Simulation summary

When FeO$_3$ in #12 is calculated with r2SCAN+U+rVV10, the ΔH$_f$ is -0.78 eV atom⁻¹.
When the point defect $\mathrm{Vac_{O}}$ in Sr$_4$O(SeO$_3$)Se$_2$ in #6 (Wyckoff site 1a, (x, y, z) = (0.88, 0, 0.59), atomic chemical potentials minimizing the defect formation energy) is calculated with r2SCAN with HSE06 band edges (remark: further charges may be stable), the formation energy at the VBM for charge state +2 is 0.34 eV, the formation energy at the VBM for charge state +1 is 0.24 eV, the formation energy at the VBM for charge state 0 is 0.71 eV, the formation energy at the VBM for charge state -1 is 2.83 eV, the formation energy at the VBM for charge state -2 is 4.76 eV and the formation energy at the VBM for charge state -3 is 7.05 eV.
We ran r2SCAN+U on a statistically disordered mixed crystal of Ni$_{0.5}$Fe$_{0.5}$WO$_4$ in #13 and found that its average sphere-integrated spin moment magnitude per Fe atom is 3.42 Bohr magnetons and its average sphere-integrated spin moment magnitude per Ni atom is 1.71 Bohr magnetons.
When the point defect $\mathrm{Vac_{Mg}}$ in MgZnO$_2$ in #166 is calculated with r2SCAN with HSE06 band edges, the photoluminescence linewidth at 300 K for recombination of a conduction-band electron with the defect in charge state -1 is 0.60 eV.
We ran r²SCAN on the (100) MgPd$_5$Te surface in #123 (terminated by Pd$_3$Te over MgPd$_2$) and found that its work function is 4.77 eV.
When the $\mathrm{Si_{Hf}}$–$\mathrm{Vac_{O}}$ center in hafnon (hafnium silicate) is calculated with PBE0, the (2+/0) charge transition level above the VBM is 4.16 eV, the (0/−) charge transition level above the VBM is 5.23 eV and the (−/2−) charge transition level above the VBM is 5.59 eV.
We ran r2SCAN with HSE06 band edges on the point defect $\mathrm{Pm_{Ca}}$ in CaBi$_6$V$_4$O$_{20}$ in #2 (remark: further charges may be stable; 4f levels left out) and found that its (+/0) charge transition level above the VBM is 3.18 eV and its (+/0) charge transition level below the CBM is 0.80 eV.
We ran r²SCAN on the (010) BaSr$_4$O$_5$ surface in #12 (terminated by BaSr$_4$O$_5$ over BaSr$_4$O$_5$, from the bulk band edges) and found that its ionization potential (IP) is 3.70 eV.
We ran HSE on the $\mathrm{Al_{Sc}}$–$\mathrm{Mg_{Sc}}$ center in cubic scandium oxide (remark: the host may rearrange around Al_Sc–Mg_Sc(+2); shallow levels aren't counted) and found that its upper limit of the stable charge-state range is 2 e.
We ran HSE on the (101) MgGeSb$_2$ surface in #122 (terminated by a half layer of Sb over Mg, from the bulk band edges) and found that its conduction band minimum below the vacuum level is 3.54 eV.
We ran r²SCAN on the (100) LaTa$_3$O$_9$ surface in #12 (terminated by a half layer of O over 2 O and Ta, from the bulk band edges) and found that its conduction band minimum below the vacuum level is 4.33 eV.
When the (011) Ca$_2$RhCuIn surface in #44 (terminated by Ca over Cu) is calculated with r²SCAN, the work function is 2.93 eV.
We ran r²SCAN on a dilute Ni solute in SrRuO3 in R-3c (remark: it replaces Ru; with a chemical potential of -1.2 eV for the replaced atom) and found that its dissolution energy from the elemental solute is -1.78 eV.
We ran HSE on the (110) surface of Mg3N2 in Ia-3 (ending in Mg2N over Mg2N2, from the bulk band edges) and found that its ionization potential (IP) is 4.92 eV.
We ran r2SCAN+rVV10 with HSE06 band edges on the point defect $\mathrm{Se_{i}}$ in BaB$_2$Se$_4$ in #9 and found that its number of unpaired electrons (q = +2) is 0.00, its number of unpaired electrons (q = 0) is 0.00, its number of unpaired electrons (q = -1) is 1 and its number of unpaired electrons (q = -2) is 0.00.
We ran r2SCAN+U on the (010) HfVO$_4$ surface in #12 (terminated by HfVO$_4$ over HfVO$_4$) and found that its outward shift δz of outer Hf atoms with respect to mid-slab is -0.05 Å and its outward shift δz of outer V atoms with respect to mid-slab is -0.12 Å.